Computed values

Task: estimate the MACE-MPA-0+D3(BJ) (machine-learned potential) result for In3Ga3Se5Te (Cm).
Answer: formation energy from the elements -0.50 eV/atom

Task: estimate the HSE06@PBE result for monoclinic Cd₂ZnMg₃Te₆ (010) (Cm) (film thickness 13.6 Å).
Answer: computed bandgap energy 2.49 eV

Task: estimate the PBEsol result for a neutral vacancy on the calcium sublattice in fluoroperovskite caesium calcium fluoride (35-atom host supercell).
Answer: net magnetic moment of the simulation cell (spin only) 2 μ_B and max. atomic spin moment m_s 0.206 μ_B

Task: estimate the PBEsol result for the (110) surface of PdFe3 (Fm-3m) (6.2 Å film).
Answer: electronic density of states near the Fermi level (within about 0.2 eV) 1.002 states/eV per atom, spin polarization near E_F -63.58 % and max. atomic spin moment m_s 2.987 μ_B

Q: What does PET-OMat-S (machine-learned potential) give for rhombohedral Sn₄S₅Se₃ (R3m)?
A: The mean atomic volume is 25.6 Å3/atom.

Q: What does LDA give for triclinic SnHf₃Ca₄O₁₂ (P1̄)?
A: The D_calc is 6.887 g/cm3, the mean NN distance is 2.102 angstrom, the a-axis length is 5.468 angstrom, the b-axis lattice constant is 5.658 angstrom, the c lattice constant is 7.844 angstrom and the avg. distance from Sn to its 6 NNs is 2.057 angstrom.

Q: What does PBEsol give for a freestanding sheet of Bi₂PbTe₄?
A: The CBM depth below vacuum is 4.42 eV.

Q: What does PBE give for monoclinic Ni₂Pt (P2₁/m)?
A: The electronic density of states near the Fermi level (within about 0.2 eV) is 1.572 states/eV per atom, the spin polarization near E_F is -73.00 % and the max. atomic spin moment m_s is 0.803 μ_B.